Simulation summary

Formula; Space group; Method; Average volume per atom [Å³/atom]
C3H8CaNO7P; P21; r2SCAN+rVV10; 9.0
SrAg2NiCl8; P2/m; r2SCAN+U+rVV10; 23.9